With BEEF-vdW, we obtain for CdGeAsP (P1) (remark: doubtful: it includes the strain energy of another functional's geometry) an energy of mixing ΔE_mix (reference states: CdGeP₂ and CdGeAs₂, both in space group Cm) of 5.504 meV/atom.